FeRu4CoAl6 [Amm2]; rev-vdW-DF2 (remark: not the ground state); calculated band gap 0.00 eV
SrCa7Ni4 [P1], +3% equibiaxial strain in (100); HSE12s; calculated band gap 0.00 eV
LaLuAl2O6 [P-3m1], pressurized to 15 GPa; DD-RSH-CAM; calculated band gap 6.89 eV
Cs2PdHgBr6 [I4/mmm]; PBEsol; calculated band gap 0.69 eV